DFT results

1. monoclinic ordered In0.4Ga0.6As (100) (C2), 13.9-Å-thick slab: PET-OMat-S (machine-learned potential) γ_surf 0.69 J/m²
2. AgCuAl (Imm2), (100) surface, 7.6 Å film: DFT-LDA (remark: doubtful: it includes the strain energy of another functional's geometry) γ_surf 1.61 J/m²
3. cooperite (PtS), (101) surface, 18.3-Å-thick slab: PET-MAD-S 1.6 (machine-learned potential) γ_surf 1.08 J/m²
4. Th2Al (I4/mcm), (101) surface, 9.0 Å film: PET-MAD-S 1.6 (machine-learned potential) γ_surf 1.26 J/m²
5. orthorhombic ordered Sn0.5Si0.5O2 (110) (C2221), 15.3-Å-thick slab: r²SCAN γ_surf 0.61 J/m²
6. orthorhombic TiAl2 (010) (Cmmm), 6.0-Å-thick slab: EAM (force field) γ_surf 1.09 J/m²
7. trigonal CoCu3Sn4 (10-10) (P-3m1), 7.0-Å-thick slab: GGA-PBE (remark: doubtful: it includes the strain energy of another functional's geometry) γ_surf 1.13 J/m²
8. orthorhombic Pb3SSeTe (010) (Imm2), 12.6-Å-thick slab: GGA-PBE γ_surf 0.09 J/m²
9. beta-Sn3N4 (0001) (P63/m), 6.9-Å-thick slab: GGA-PBE (remark: doubtful: it includes the strain energy of another functional's geometry) γ_surf 1.25 J/m²
10. rhombohedral PtCu4 (10-11) (R-3m), 9.1-Å-thick slab: revPBE (remark: doubtful: it includes the strain energy of another functional's geometry) γ_surf 1.70 J/m²
11. CsCl-type FeAl (110), 4.0-Å-thick slab: PW91 (remark: doubtful: it includes the strain energy of another functional's geometry) γ_surf 1.79 J/m²
12. rhombohedral NbSi3C4 (11-20) (R3m), 7.8-Å-thick slab: r²SCAN γ_surf 2.31 J/m²
13. monoclinic Ni3Al4 (001) (C2/m), 4.5-Å-thick slab: GGA-PBEsol γ_surf 1.63 J/m²
14. Ba3Sr (Fm-3m), (110) surface, 13.7 Å film: rSCAN (remark: doubtful: it includes the strain energy of another functional's geometry) γ_surf 0.34 J/m²
15. orthorhombic Al2Cu (001) (Immm), 8.3-Å-thick slab: r²SCAN+D3(BJ) (remark: doubtful: it includes the strain energy of another functional's geometry) γ_surf 1.28 J/m²
16. B2 HfCo (110) (Pm-3m), 11.0-Å-thick slab: PET-OMat-S (machine-learned potential) (remark: not the ground state) γ_surf 1.52 J/m²